At the r2SCAN+rVV10 level, HgSnAs2 (I-42d, no. 122) shows a density of 6.93 g/cm³, an energy above competing phases of 18 meV/atom, a cohesive energy of 2.62 eV/atom and a states at Fermi level of 0.01 per eV per atom. According to DFT-r2SCAN, Na4BaO3 (C2/m, no. 12) has a density of 3.60 g/cm³ and a cohesive energy of 3.52 eV/atom. According to r2SCAN+rVV10, NaTlMg2Cl6 (P-31m, no. 162) has a density of 3.10 g/cm³, an energy above competing phases of 33 meV/atom and a cohesive energy of 3.48 eV/atom. According to DFT-r2SCAN, 3R-LaCuO2 has a density of 5.39 g/cm³, an energy above competing phases of 19 meV/atom and a cohesive energy of 5.87 eV/atom.